DFT results

Crystal  Space group  Case  Theory  Surface energy [J m-2]
NbBO4  I-4, No. 82  (112) face  r²SCAN  0.37